First-principles data

rev-vdW-DF2//r2SCAN+rVV10 gives the reaction O-H* + Hf(OEt)4 → O-Hf(OEt)3* + EtOH (first ligand exchange) on hydroxylated α-cristobalite SiO2(101) with 4.9 single silanols per nm² (A = 1.63 nm² per surface cell) (remark: not checked against measurements) an adsorption energy before reaction (negative if bound) of -1.42 eV, a reaction energy (from the separated reactants to the separated products) of -1.08 eV, a reaction energy (from the separated reactants to the separated products, at the best site found) of -1.14 eV, a reaction energy (from the separated reactants to the adsorbed products, before desorption) of -1.92 eV and a desorption energy of the gaseous product of 0.84 eV. PBEsol on HSE06 geometries gives Ni on Hf's site in monoclinic HfO2 in P21/c (charge -1, spin 1/2, about C1 symmetry, nucleus: O with 1 Ni at 1.86 Å and 2 Hf at 2.05 to 2.06 Å, 1.86 Å from the atom with the most spin) (remark: the ground state is unsure) an isotropic ¹⁷O hyperfine coupling a of -10.7 MHz, an axial ¹⁷O hyperfine coupling b (A∥ = a + 2b) of -3.33 MHz, a quadrupole coupling eQVzz/h of ¹⁷O of -6.03 MHz and a net spin on the atom (in its Voronoi cell) of 0.013 electrons.